Re atom dissolved interstitially in amorphous Ta<sub>50</sub>N<sub>32</sub>O<sub>18</sub>, relaxation started from the biggest holes in the network, averaged over sites | PBEsol on r2SCAN geometries (remark: not checked against measurements; a learned potential made the glass; the glass settled further at some sites) | solution energy (against bulk Re): 1.57 eV